- La<sub>2</sub>Cu<sub>2</sub>Ga in No. 71, (100) surface, d<sub>slab</sub> = 6.4 Å: HSE06 density of states within about 0.2 eV of the Fermi level 0.590 states/eV per atom
- SrCu<sub>2</sub>As<sub>2</sub>, slab model of the (100) surface, thickness t ≈ 11 Å (ordered-cell indices), Pd substitution at the outermost Cu sites: HSE06 density of states within about 0.2 eV of the Fermi level 0.303 states/eV per atom
- RhPd<sub>5</sub> in No. 123, (110) surface, d<sub>slab</sub> = 7.7 Å: HSE06 (remark: doubtful) density of states within about 0.2 eV of the Fermi level 1.054 states/eV per atom
- Ti<sub>2</sub>Ni in No. 139, (110) surface, d<sub>slab</sub> = 12.6 Å: PBEsol density of states within about 0.2 eV of the Fermi level 1.052 states/eV per atom
- Ba<sub>3</sub>Al<sub>4</sub> in No. 71, (100) surface, d<sub>slab</sub> = 11.4 Å: PBEsol density of states within about 0.2 eV of the Fermi level 1.103 states/eV per atom
- AuIn<sub>2</sub>SnBi in No. 156, (11-20) surface, d<sub>slab</sub> = 6.8 Å: r²SCAN+SOC density of states within about 0.2 eV of the Fermi level 0.358 states/eV per atom
- VCoGe in Pnma, (100) surface, 8.9 Å film: r2SCAN density of states within about 0.2 eV of the Fermi level 0.553 states/eV per atom
- Mg<sub>4</sub>Pt<sub>3</sub> in No. 166: HSE06 density of states within about 0.2 eV of the Fermi level 0.280 states/eV per atom